DFT results

[r²SCAN] Cd2Hg3S3Se2 (Imm2) (remark: without LO-TO splitting): highest Γ-point phonon frequency = 265 cm-1
[MACE-MPA-0 (machine-learned potential)] CdZn₅MgSe₇ (Cm) (remark: without LO-TO splitting): highest Γ-point phonon frequency = 283 cm-1
[PBEsol] SnCdNaTlS₄ (I-4) (remark: without LO-TO splitting): highest Γ-point phonon frequency = 344 cm-1
[PET-OMat-S (machine-learned potential)] ordered Ti₄FeZn₀.₅Cd₀.₅ (I4/mmm), +1.5% uniaxial strain along [001], other dimensions held (remark: without LO-TO splitting): highest Γ-point phonon frequency = 325 cm-1
[HSE06] LaRh2Zn3 (P6/mmm), +2% uniaxial strain along [1-100], other dimensions held (remark: without LO-TO splitting): highest Γ-point phonon frequency = 227 cm-1
[PET-MAD-S 1.6 (machine-learned potential)] BeCdHgZnS4 (Pm) (remark: without LO-TO splitting): highest Γ-point phonon frequency = 522 cm-1
[PET-OMat-S (machine-learned potential)] chalcopyrite SnZnP₂, +1.6% uniaxial strain along [001] (remark: without LO-TO splitting): highest Γ-point phonon frequency = 339 cm-1
[r²SCAN] TiNbMoIr (F-43m) (remark: without LO-TO splitting): highest Γ-point phonon frequency = 252 cm-1
[MACE-MPA-0 (machine-learned potential)] BaAuSiGe2 (I4mm) (remark: without LO-TO splitting): highest Γ-point phonon frequency = 258 cm-1
[PBEsol] SrLaAg2As2 (P-3m1) (remark: without LO-TO splitting): highest Γ-point phonon frequency = 198 cm-1
[PBEsol] AlBP₂ (P-4m2) (remark: without LO-TO splitting): highest Γ-point phonon frequency = 667 cm-1
[PET-MAD-S 1.6 (machine-learned potential)] ordered Cd₀.₄Mg₀.₆S₀.₄Te₀.₆ (R3m) (remark: without LO-TO splitting): highest Γ-point phonon frequency = 315 cm-1
[rVV10] LiSe8 (C2/m) (remark: without LO-TO splitting): highest Γ-point phonon frequency = 335 cm-1
[r²SCAN] Na₃TeF (Pm-3m), -2.4% biaxial strain in the (001) plane, other dimensions held (remark: without LO-TO splitting): highest Γ-point phonon frequency = 292 cm-1
[PBEsol] ordered InP₀.₂Sb₀.₈ (R3m), -3% biaxial strain in the (0001) plane (remark: without LO-TO splitting): highest Γ-point phonon frequency = 300 cm-1
[PBEsol] ordered SrRu₂Si₁.₅Ge₀.₅ (Amm2), at 7.5 GPa (remark: without LO-TO splitting): highest Γ-point phonon frequency = 423 cm-1
[PET-OMat-S (machine-learned potential)] Sc₃Si (P6₃/mmc) (remark: without LO-TO splitting): highest Γ-point phonon frequency = 276 cm-1
[PET-OMat-S (machine-learned potential)] Zn3SSeTe (Imm2) (remark: without LO-TO splitting): highest Γ-point phonon frequency = 265 cm-1
[r²SCAN] NaVI3 (P63/mmc) (remark: not the ground state; without LO-TO splitting): highest Γ-point phonon frequency = 232 cm-1
[PBEsol] Al₂GaSb₃ (P3m1) (remark: without LO-TO splitting): highest Γ-point phonon frequency = 322 cm-1
[SevenNet-0 (machine-learned potential)] SrLaZnNbO6 (P1), on the lattice of BaLaZnNbO6 (remark: without LO-TO splitting): highest Γ-point phonon frequency = 696 cm-1
[MACE-MPA-0 (machine-learned potential)] Hf₃SiC (Cmcm) (remark: without LO-TO splitting): highest Γ-point phonon frequency = 509 cm-1
[r²SCAN] ordered HgSe₀.₈Te₀.₂ (R-3m) (remark: without LO-TO splitting): highest Γ-point phonon frequency = 135 cm-1
[SevenNet-l3i5 (machine-learned potential)] Ti6AlSb2 (P-62m) (remark: doubtful: it relaxed to a cell whose proportions differ from the given one's by over 8%; without LO-TO splitting): highest Γ-point phonon frequency = 334 cm-1